{"formula": "Zr2Co2Pb", "sg": "Cmmm, no. 65", "xc": "r2SCAN", "ρ [g/cm^3]": 9.22, "decomposition energy (negative if stable) [meV atom⁻¹]": 36, "cohesive energy (E_coh) [eV per atom]": 4.99, "density of states at the Fermi energy [per eV per atom]": 0.65}
{"formula": "ordered Hf0.75Zr0.25N", "sg": "P63/mmc, no. 194", "xc": "r2SCAN", "ρ [g/cm^3]": 12.08, "decomposition energy (negative if stable) [meV atom⁻¹]": 30, "cohesive energy (E_coh) [eV per atom]": 7.41, "density of states at the Fermi energy [per eV per atom]": 0.21}